Calculated properties

crystal; system; method; height of C above the clean surface's top atoms [Å]; distance from C to the nearest Si [Å]; distance from C to the nearest Ta [Å]; Bader charge of C [e]
Si-terminated TaSi2(10-12) with C at the transition state for inward diffusion; C at 1.0 at./nm², between its strongest binding sites on the surface and within 2.15 Å below it; rev-vdW-DF2; -0.06; 1.76; 2.20; -1.98